Calculated properties

Pb2ZrTiO6 (space group Pmm2, orthorhombic), (001) plane strained biaxially by -1%; LDA+U; electron effective mass m* 0.32 m₀